With r2SCAN, we obtain for the Mg-Ni-Ga compound Mg$_2$Ni$_2$Ga$_3$ (space group C2/m, no. 12) an elastic constant (C11) of 147 GPa, an elastic constant (C12) of 46.2 GPa, an elastic constant (C13) of 49.0 GPa, an elastic constant (C22) of 184 GPa, an elastic constant (C23) of 83.8 GPa and an elastic constant (C33) of 182 GPa. Calculations on chromium fluoride (Cr$_2$F$_5$) (space group C2/c, no. 15) with r2SCAN+U yield an elastic constant (C11) of 77.4 GPa, an elastic constant (C12) of -8.3 GPa, an elastic constant (C13) of 52.6 GPa, an elastic constant (C22) of 151 GPa, an elastic constant (C23) of -18.5 GPa and an elastic constant (C33) of 186 GPa. Calculations on ScMnGe2 (space group Pbam) with r2SCAN yield an elastic constant (C11) of 168 GPa, an elastic constant (C12) of 17.9 GPa, an elastic constant (C13) of 57.2 GPa, an elastic constant (C22) of 143 GPa, an elastic constant (C23) of 53.6 GPa and an elastic constant (C33) of 222 GPa. Calculations on SrLaSi2 (space group Amm2) with r2SCAN yield an elastic constant (C11) of 115 GPa, an elastic constant (C12) of 31.5 GPa, an elastic constant (C13) of 22.7 GPa, an elastic constant (C22) of 108 GPa, an elastic constant (C23) of 39.3 GPa and an elastic constant (C33) of 97.6 GPa.